{"compound": "polar Pca2_1 Hf0.5Zr0.5O2(001) slab between the Ti faces of two TiN(111) electrodes shorted together", "system": "8 cation planes thick, ordered alloy, rock-salt TiN strained to fit the film, abrupt single-domain model, polarization counted from cubic fluorite, with Sc in place of all the outermost cations and 1/2 O removed for each outermost cation at its top interface, polarized away from the top interface", "method": "TASK on r2SCAN+rVV10 geometries", "remark": "not checked against measurements; the film became distorted at an interface; the reference film became distorted at an interface", "ΔΦ_Bn (top interface, vs. stoichiometric interface) [eV]": 1.07}